transition structure for gas-phase O-atom transfer, Pt(CH2CHCH2)2 + N2O → PtO(CH2CHCH2)2 + N2, S = 0 pathway | ωB97X-D3(BJ) | r_N–O (breaking bond): 1.69 angstrom | N–O Mayer BO (bond being broken): 0.46 | interatomic distance R(Pt-O) of the incipient bond: 2.20 angstrom | Mayer bond order of the developing platinum–oxygen bond: 0.55